Simulation summary

* Ti-Co-Pt compound Ti₅Co₄Pt (space group P4/mmm, No. 123): r2SCAN formation enthalpy -0.5 eV atom⁻¹
* Ge7Si (space group Cm), +2.25% uniaxial strain along [100]: GFN1-xTB (tight binding) volume per atom 24 Å^3/atom
* K2 Se1 Sn1 Te1 (space group P2₁/m, No. 11), +2.25% axial strain in the [010] direction: HSE06 calculated E_gap 1.2 eV
* Ba1 O8 Se2 Tl2 (space group R3̄m, No. 166), sheared by +3.6% between the [0001] and [112̄0] axes: DD-r2SCANH calculated E_gap 6.9 eV
* C₅₆H₆₂Sn₂ (space group P1̄, No. 2): PET-OMat-S+D3(BJ) (machine-learned potential) volume per atom 9 Å^3/atom
* Ta-V-Al compound TaVAl₆ (space group Cmmm, No. 65), (010) biaxial strain, ε∥ = +2%, ε⊥ = 0: r2SCAN mean density of states in a window of roughly ±0.4 eV centred on EF 0.209 states/eV per atom, mean in-plane stress σ∥ (positive = tensile) 6.593 GPa
* Co-Cu-Pt compound CoCu₃Pt₄ (space group P4/mmm, No. 123): LDA mean density of states in a window of roughly ±0.2 eV centred on EF 0.899 states/eV per atom, DOS spin polarization near EF -22.38 %, largest on-site spin moment 1.931 μB
* Ni-Cu-In compound Ni₂CuIn (space group P4/mmm, No. 123): r2SCAN volume per atom 13 Å^3/atom